Computed values

Within DFT-r2SCAN, Ti4Pd3Au2 (space group C2/m) is found to have a Fermi-level density of states of 0.64 per eV per atom.

LaSc2Ni9 (space group P63/mmc, #194) was studied in DFT-r2SCAN, where its Fermi-level density of states equals 0.87 per eV per atom.

Ti3BBi (space group P63/mmc, #194) was studied in DFT-r2SCAN, where its Fermi-level density of states equals 0.41 per eV per atom.

Within DFT-r2SCAN, Ti5CrSb2 (space group I4/mcm, #140) is found to have a Fermi-level density of states of 0.73 per eV per atom.